Computed values

According to r2SCAN meta-GGA, Ga₃AlN₃As in Pm, monoclinic has a calculated density of 5.410 g/cm³, an average nearest-neighbor distance ⟨dNN⟩ of 2.009 angstrom, an a-axis length of 5.481 angstrom, a length of lattice vector b of 3.354 angstrom, a unit-cell edge length c of 5.897 angstrom and a β (conventional cell) of 90.53 deg.

According to r2SCAN meta-GGA, In₂Se (indium(I) selenide) in Pnnm, orthorhombic (at 2 GPa) has a V/N of 26.9 Å³ per atom.

At the LDA (VWN) level, Sr₄CuAuSb₂ in P4/mmm, tetragonal (remark: doubtful: the gap is so narrow that the bands may be inverted) shows a conduction-band effective mass of 0.15 m₀.

At the vdW-DF2 level, Sc₄IrCoPt₂ in R-3m, rhombohedral shows a DOS within ~0.2 eV of EF of 0.615 states/eV per atom, a near-EF spin polarization of -9.36 % and a maximum local spin moment of 0.739 Bohr magnetons.

According to RPA@r2SCAN, Al₂PN in Amm2, orthorhombic has a formation energy per atom of -0.58 eV per atom.

According to MACE-MPA-0 (machine-learned potential), BaSr2O3 in C2/c has a formation energy per atom of -2.75 eV per atom.

According to r2SCAN meta-GGA, InTaO₄ (indium tantalate) in Cmcm, orthorhombic (-1.6% biaxial strain in the (001) plane) has a hole effective mass (harmonic mean over directions) of 1.450 m₀, an E_strain of 3.978 meV/atom and a ⟨σ∥⟩ (tension positive) of -2.678 GPa.

According to HSE06 hybrid DFT, VZr5C6 in C2/m has a DOS within ~0.4 eV of EF of 0.175 states/eV per atom.